B2 MoW
functional: DFT-PBEsol
remark: doubtful: it includes the strain energy of another functional's geometry
E − E(Cmme): -17.58 meV/atom

MoTi (Cmmm)
functional: EAM (force field)
remark: doubtful: it relaxed to a cell whose proportions differ from the given one's by over 8%
E − E(Cmme): 9.69 meV/atom

NbW (R-3m)
functional: MACE-MPA-0 (machine-learned potential)
E − E(Cmme): 385.0 meV/atom